Cs2CrF6 (Fm-3m), (110) surface, 9.4 Å film / DFT-PBEsol / work function φ: 5.6 eV
GaZn2Y3 (P4/mmm), neutral Zn monovacancy, 24-atom cell / DFT-HSE06 / D(E) averaged from about 0.4 eV below to about 0.4 eV above E_F: 0.614 states/eV per atom
NaMoIn2F6 (P4/mmm) / N12 / largest local spin magnetic moment μ_spin: 2.476 μ_B
Cr2FeSe4 (110) surface (C2/m), 17.0 Å film / DFT-PBEsol (remark: doubtful: the average over energy may be far from the value at the Fermi level itself, and can even change the other way) / D(E) averaged from about 0.2 eV below to about 0.2 eV above E_F: 0.694 states/eV per atom
ordered Rb0.5K0.5MnCl3 (Cmmm) / evGW0@r2SCAN / calculated energy gap: 4.7 eV
ordered CdS0.8Se0.2 (11-20) surface (R-3m), 5.8 Å film / MACE-MPA-0 (machine-learned potential) / E_surf: 0.6 J/m^2
Ni5Pt3 (Cmmm), Pt-site Co (next to 8 Ni and 4 Pt), 1 in 12 / N12 / D(E) averaged from about 0.4 eV below to about 0.4 eV above E_F: 1.542 states/eV per atom / spin polarisation in the vicinity of the Fermi level: -42.79 % / total spin moment m_s of the cell: 17.18 μ_B / largest local spin magnetic moment μ_spin: 1.832 μ_B
Zn5Au2Ca (100) surface (Immm), 9.5 Å film / r2SCAN+SOC / work function φ: 3.8 eV